Simulation summary

Formula, System, Functional, Remark, "ICOHP(F-W), mean for added F bonded to 3 W [eV]", "Mean ICOBI per F–W bond, added F with 3 W neighbours"
initially clean W(110) after adsorption of 4.7 F atoms per nm², "periodic surface cell, 0.85 nm² in area", r²SCAN+rVV10, from a provisional projection, -2.02, 0.21